DFT (PBE) gives AlLuO3 (R3c, no. 161) a lattice constant a of 5.235 Å, a lattice constant c of 13.04 Å, a density of 8.049 g/cm³, a mean distance to the nearest neighbour of 1.949 Å and a shortest distance between two atoms of 1.890 Å. Experiment gives AlLuO3 (Pnma) a density of 8.4 g/cm³ (298 K, Ce-activated).
DFT (r2SCAN) predicts that Si2GeSn (P3m1) has a lattice constant a of 4.071 Å and a lattice constant c of 6.748 Å.
DFT (PBEsol) gives C substituting for N (next to 3 Cr and 3 W) in W2MoCrN4 (Cm) (1 in 12) a lattice constant a of 7.374 Å, a lattice constant b of 2.827 Å, a lattice constant c of 7.403 Å, a mean distance from the doped site to its 6 nearest neighbours of 2.102 Å and a change in volume per atom of -0.099 %.
DFT (PBE) predicts that a cadmium-on-gallium substitution in AlGaP2 (P3m1, no. 156) (sublattice concentration 1/9) has a lattice constant a of 3.897 Å, a lattice constant c of 6.416 Å, a mean distance from the doped site to its 4 nearest neighbours of 2.534 Å and a change in volume per atom of 1.126 %.
DFT (PBEsol) gives an aluminum-on-germanium substitution (site 2 of 2) in GeSi2N4 (Pm, no. 6) (sublattice concentration 1/4) a lattice constant a of 7.763 Å, a lattice constant b of 2.964 Å, a lattice constant c of 7.769 Å, a mean distance from the doped site to its 4 nearest neighbours of 1.818 Å and a change in volume per atom of 0.241 %.
DFT (PBE) predicts that a (001) surface slab of BiLu (approximately 12 Å thick) has a lattice constant a of 4.397 Å, a mean distance to the nearest neighbour of 3.074 Å and a height between the outermost atoms of 9.759 Å.
DFT (PBEsol) predicts that Sb substituting for Ti in Ba2NbTiO6 (P4/mmm) (1 in 4) has a lattice constant a of 4.075 Å, a lattice constant c of 8.150 Å, a mean distance from the doped site to its 6 nearest neighbours of 2.196 Å and a change in volume per atom of 3.796 %.
DFT (PBEsol) gives zinc blende MgSe (F-43m, no. 216) a lattice constant a of 5.936 Å, a density of 3.280 g/cm³, a mean distance to the nearest neighbour of 2.570 Å and a shortest distance between two atoms of 2.570 Å. As measured, MgSe (phase not stated) has a density of 4.21 g/cm³.